* cubic SrHg (111)/hexagonal Ru (10-11), lattice match 3: r2SCAN+rVV10 interfacial work of separation 2.55 J/m2, minimum interfacial distance 2.77 Å, ΔΦ (SrHg relative to Ru) -2.02 eV
* Na (110) coating on TiO2-terminated BaTiO3 (001) (cubic perovskite structure): r2SCAN+rVV10 (remark: this method failed a lab check: a work of adhesion's change between two substrates) interfacial work of separation 1.54 J/m2, Wad (capped at 2γ_metal) 0.526 J/m2, contact angle (CA) 0 degrees
* body-centered cubic V (110)/hexagonal Sm (0001), lattice match 2: r2SCAN+rVV10 interfacial work of separation 3.21 J/m2, minimum interfacial distance 2.83 Å, ΔΦ (V relative to Sm) 1.61 eV
* hexagonal Dy (10-10)/cubic BaTe (100): r2SCAN+rVV10 (remark: this method failed a lab check: work of separation) interfacial work of separation 0.852 J/m2
* face-centered cubic Pd (100)/tetragonal WO3 (001): r2SCAN+rVV10 (remark: this method failed a lab check: work of separation) interfacial work of separation 0.829 J/m2
* orthorhombic NiGe (001)/rhombohedral NaInS2 (10-14): r2SCAN+rVV10 (remark: this method failed a lab check: work of separation) interfacial work of separation 0.743 J/m2
* orthorhombic LaInO3 (100)/tetragonal CuGaSe2 (110): r2SCAN+rVV10 interfacial work of separation 1.10 J/m2, minimum interfacial distance 1.89 Å, interface dipole (ID) -1.06 eV
* B3 AlSb (110)/cubic CsH (100): r2SCAN+rVV10 interfacial work of separation 0.164 J/m2, minimum interfacial distance 3.61 Å, interface dipole (ID) 0.866 eV
* Fm-3m Rh(100) on P-6m2 NbN(10-10), fit 3: r2SCAN+rVV10 interfacial work of separation 3.32 J/m2, minimum interfacial distance 2.05 Å, ΔΦ (Rh relative to NbN) -0.406 eV
* tetragonal Mo5Si3 (110)/monoclinic MoTe2 (001): r2SCAN+rVV10 interfacial work of separation 1.29 J/m2, minimum interfacial distance 2.62 Å, ΔΦ (Mo5Si3 relative to MoTe2) -0.185 eV
* cubic TiRu (100)/tetragonal Mo2N (001): r2SCAN+rVV10 interfacial work of separation 5.54 J/m2, minimum interfacial distance 2.04 Å, ΔΦ (TiRu relative to Mo2N) 0.427 eV
* MgCu2-type YPt2 (111)/orthorhombic Mo2C (010): r2SCAN+rVV10 interfacial work of separation 3.84 J/m2, minimum interfacial distance 2.06 Å, ΔΦ (YPt2 relative to Mo2C) -0.447 eV
* tetragonal LaOBr (001)/tetragonal Ba2ZrO4 (001): r2SCAN+rVV10 interfacial work of separation 0.335 J/m2, minimum interfacial distance 3.38 Å, interface dipole (ID) 0.246 eV
* rhombohedral Fe2O3 (01-12)/cubic Si (110): r2SCAN+rVV10 interfacial work of separation 2.00 J/m2, minimum interfacial distance 1.65 Å, interface dipole (ID) -0.539 eV
* orthorhombic Ge2ON2 (110)/orthorhombic ScAlN2 (010) [wurtzite (10-10)], lattice match 2: r2SCAN+rVV10 interfacial work of separation 2.95 J/m2, minimum interfacial distance 1.87 Å, interface dipole (ID) 2.70 eV
* Chevrel-phase Mo3Te4 (01-12)/fcc Cu (110), lattice match 2: r2SCAN+rVV10 interfacial work of separation 1.23 J/m2, minimum interfacial distance 2.47 Å, ΔΦ (Mo3Te4 relative to Cu) 0.712 eV
* orthorhombic NbB (001)/TaN (10-11) [P-62m]: r2SCAN+rVV10 interfacial work of separation 3.69 J/m2, minimum interfacial distance 1.53 Å, ΔΦ (NbB relative to TaN) -0.560 eV
* cubic TiW (100) [bcc (100)]/cubic YSe (100): r2SCAN+rVV10 interfacial work of separation 1.69 J/m2, minimum interfacial distance 2.59 Å, ΔΦ (TiW relative to YSe) 1.05 eV
* tetragonal Rb2CaH4 (001)/tetragonal CuGaS2 (110): r2SCAN+rVV10 interfacial work of separation 0.452 J/m2, minimum interfacial distance 1.58 Å, interface dipole (ID) -1.60 eV
* cotunnite-type BaH2 (011)/cubic KCl (100): r2SCAN+rVV10 interfacial work of separation 0.364 J/m2, minimum interfacial distance 2.64 Å, interface dipole (ID) 0.604 eV
* Pm-3m BaZrO3(100) on P4/nmm NdSF(001): r2SCAN+rVV10 interfacial work of separation 1.03 J/m2, minimum interfacial distance 2.37 Å, interface dipole (ID) -2.06 eV
* cubic Ir (100)/tetragonal CaMoO4 (001): r2SCAN+rVV10 (remark: this method failed a lab check: work of separation) interfacial work of separation 1.09 J/m2
* monoclinic NbSb2 (20-1)/tetragonal CaMoO4 (001): r2SCAN+rVV10 (remark: this method failed a lab check: work of separation) interfacial work of separation 0.364 J/m2
* I-42m Cu2HgSiTe4(001) on Cmcm InBr(010): r2SCAN+rVV10 interfacial work of separation 0.388 J/m2, minimum interfacial distance 2.63 Å, interface dipole (ID) 0.413 eV
* cubic K2Se (110)/tetragonal CdZnTe2 (100) [zincblende (110)]: r2SCAN+rVV10 interfacial work of separation 0.499 J/m2, minimum interfacial distance 2.64 Å, interface dipole (ID) -1.84 eV
* face-centered cubic Au (111)/hexagonal PbI2 (0001) [4H polytype]: r2SCAN+rVV10 (remark: this method failed a lab check: work of separation) interfacial work of separation 0.426 J/m2
* bct In (101)/hexagonal MnAs (10-11), lattice match 2: r2SCAN+rVV10 interfacial work of separation 1.42 J/m2, minimum interfacial distance 2.73 Å, ΔΦ (In relative to MnAs) 0.526 eV
* TiN (001) coating on SiO2 (0001) (quartz structure): r2SCAN+rVV10 (remark: this method failed a lab check: a work of adhesion's change between two substrates) interfacial work of separation 0.350 J/m2, Wad (capped at 2γ_metal) 0.349 J/m2, contact angle (CA) 144 degrees
* tetragonal TaP (101)/tetragonal LuPO4 (100): r2SCAN+rVV10 (remark: this method failed a lab check: work of separation) interfacial work of separation 1.32 J/m2
* tetragonal MgF2 (101)/cubic perovskite SrMnO3 (111), lattice match 2: r2SCAN+rVV10 interfacial work of separation 1.55 J/m2, minimum interfacial distance 1.98 Å, interface dipole (ID) 1.65 eV
* chalcopyrite CaGeN2 (001)/monoclinic La2Si2O7 (011), lattice match 2: r2SCAN+rVV10 interfacial work of separation 1.52 J/m2, minimum interfacial distance 2.32 Å, interface dipole (ID) 0.792 eV
* hexagonal NiAs (10-11)/hexagonal Mg (10-10), lattice match 2: r2SCAN+rVV10 interfacial work of separation 1.73 J/m2, minimum interfacial distance 2.46 Å, ΔΦ (NiAs relative to Mg) 1.48 eV